Simulation summary

[DD-PBE0 on HSE06 geometries] cubic Y2O3 (space group Ia-3), interstitial H, charge 0, spin 1/2, about C3 symmetry, nucleus: Y with 6 O at 2.25 to 2.33 Å, 4.2 Å from the atom with the most spin, mean of 3 alike (remark: this charge is never the stable one; the isotropic part lacks core polarization): ⁸⁹Y Fermi contact coupling a_iso = -0.33 MHz, anisotropic ⁸⁹Y hyperfine parameter b (A∥ = a + 2b) = -0.12 MHz